Computed values

| compound | space group | system | theory | remark | result |
|---|---|---|---|---|---|
| Sn$_5$Si$_2$Ge$_7$ | R3m, no. 160 | neutral tin vacancy (VSn) (site 5 of 5), 42-atom cell | rev-vdW-DF2 | doubtful: a label or description may not fit the structure that was computed | DOS within ~0.4 eV of E$_F$ 0.211 states/eV per atom |
| PtIr$_3$ | P4/mmm, no. 123 | - | PBEsol+SOC | - | DOS within ~0.4 eV of E$_F$ 1.079 states/eV per atom |
| Na16Ba6N | Im-3m | - | vdW-DF-cx | - | DOS within ~0.4 eV of E$_F$ 0.760 states/eV per atom |
| Al$_3$GaFe$_4$ | Pmmm, no. 47 | - | SOGGA | - | DOS within ~0.4 eV of E$_F$ 1.104 states/eV per atom; near-E$_F$ spin polarization -58.62 %; maximum site-projected spin moment 0.993 μB |
| CoRhSrSi$_2$ | I$\bar{4}$m2, no. 119 | neutral rhodium-on-cobalt antisite defect (RhCo), 25-atom cell | PBEsol | - | DOS within ~0.4 eV of E$_F$ 0.416 states/eV per atom |
| LaYGeSe | R3m | Sb substituting for Ge, 1 in 7 | PBEsol | - | DOS within ~0.4 eV of E$_F$ 0.285 states/eV per atom |
| A15 IrMo$_3$ | - | gold substitutional on molybdenum (AuMo), 1 in 24 | PBEsol | - | DOS within ~0.4 eV of E$_F$ 0.945 states/eV per atom |
| La2Cu3GaGe4 | P-4m2 | - | LDA | - | DOS within ~0.4 eV of E$_F$ 0.268 states/eV per atom |
| SnInLaCa | F$\bar{4}$3m, no. 216 | neutral tin-on-calcium antisite defect (SnCa), 32-atom cell | r²SCAN | - | DOS within ~0.4 eV of E$_F$ 0.591 states/eV per atom |
| Rh3Ni | Fmmm | - | PBEsol | doubtful: it relaxed to a cell whose proportions differ from the given one's by over 8% | DOS within ~0.4 eV of E$_F$ 1.484 states/eV per atom; near-E$_F$ spin polarization -4.68 %; VRH shear modulus G 140.5 GPa; Young's modulus (Voigt–Reuss–Hill average) 359.4 GPa; elastic constant C$_{11}$ 391.4 GPa; elastic constant C$_{12}$ 204.5 GPa |
| Hf3Ti2Ge3 | P63/mcm | - | LDA | - | DOS within ~0.4 eV of E$_F$ 0.579 states/eV per atom |
| InWO$_4$ | I4$_1$/a, no. 88 | - | EV93 | - | DOS within ~0.4 eV of E$_F$ 0.401 states/eV per atom |
| Pd$_3$NiGe$_4$ | Cc, no. 9 | - | r²SCAN+rVV10 | - | DOS within ~0.4 eV of E$_F$ 0.287 states/eV per atom |
| CoTi$_3$ | Cmcm, no. 63 | - | r²SCAN+rVV10 | - | DOS within ~0.4 eV of E$_F$ 1.183 states/eV per atom |
| PtRuHfSi$_2$ | I$\bar{4}$m2, no. 119 | copper substitutional on platinum (CuPt), 1 in 5 | HSE06 | - | DOS within ~0.4 eV of E$_F$ 0.310 states/eV per atom |
| AgPdBaSb$_2$ | P4/nmm, no. 129 | - | PBEsol | - | DOS within ~0.4 eV of E$_F$ 0.363 states/eV per atom |
| Mo$_5$Ta$_3$ | Cmmm, no. 65 | neutral molybdenum-on-tantalum antisite defect (MoTa) (site 2 of 2), 32-atom cell | r²SCAN | - | DOS within ~0.4 eV of E$_F$ 0.522 states/eV per atom |
| HgCd$_3$Ca$_4$Ge$_4$ | I$\bar{4}$2m, no. 121 | - | LAK | - | DOS within ~0.4 eV of E$_F$ 0.191 states/eV per atom |
| Cu$_3$RhMg$_4$ | P4/mmm, no. 123 | gold substitutional on rhodium (AuRh), 1 in 4 | AM05 | - | DOS within ~0.4 eV of E$_F$ 0.361 states/eV per atom |
| BaIrP | P213 | B substituting for P, 1 in 8 | PBEsol | - | DOS within ~0.4 eV of E$_F$ 0.441 states/eV per atom |
| In$_2$Au$_5$Pd | Pbam, no. 55 | - | r²SCAN | - | DOS within ~0.4 eV of E$_F$ 0.336 states/eV per atom |
| Mo5Ag2 | I4/mmm | In substituting for Ag, 1 in 10 | MVS | doubtful: the cells may differ in a second way, such as a distortion that only some of them made, so their differences needn't come from the stated change | DOS within ~0.4 eV of E$_F$ 0.696 states/eV per atom |
| Ta$_2$TiSi$_2$ | P4/mbm, no. 127 | aluminum substitutional on silicon (AlSi), 1 in 12 | vdW-DF-cx | - | DOS within ~0.4 eV of E$_F$ 0.326 states/eV per atom |
| Hf$_3$Si$_2$ | P4/mbm, no. 127 | molybdenum substitutional on silicon (MoSi), 1 in 12 | PBEsol | - | DOS within ~0.4 eV of E$_F$ 0.670 states/eV per atom |
| Ta5NbIn2 | I4/mmm | - | vdW-DF-cx | - | DOS within ~0.4 eV of E$_F$ 0.593 states/eV per atom |
| D019 WIr3 | P63/mmc | - | rev-vdW-DF2 | - | DOS within ~0.4 eV of E$_F$ 0.545 states/eV per atom |
| Pt$_2$Nb | Immm, no. 71 | sodium substitutional on niobium (NaNb), 1 in 9 | r²SCAN | - | DOS within ~0.4 eV of E$_F$ 0.559 states/eV per atom |
| corundum-type V$_2$O$_3$ | - | chlorine substitutional on oxygen (Cl$_{O}$), 1 in 24 | HSE06 | doubtful: the result may owe much to the strain of another method's geometry | DOS within ~0.4 eV of E$_F$ 0.054 states/eV per atom |
| Au6Si | P4/mmm | neutral Si vacancy, 28-atom cell | r²SCAN | - | DOS within ~0.4 eV of E$_F$ 0.285 states/eV per atom |
| InAuPt$_2$La$_3$Mg$_2$ | Amm2, no. 38 | neutral lanthanum self-interstitial (La$_{i}$), 36-atom cell | PBEsol | - | DOS within ~0.4 eV of E$_F$ 0.654 states/eV per atom |
| Nb$_3$TiCN$_3$ | Pm$\bar{3}$m, no. 221 | sulfur substitutional on carbon (SC), 1 in 4 | HSE06 | - | DOS within ~0.4 eV of E$_F$ 0.324 states/eV per atom |
| Ca$_8$As$_5$Se | I$\bar{4}$, no. 82 | silicon substitutional on arsenic (SiAs) (site 1 of 2), 1 in 10 | SG4 | - | DOS within ~0.4 eV of E$_F$ 0.389 states/eV per atom |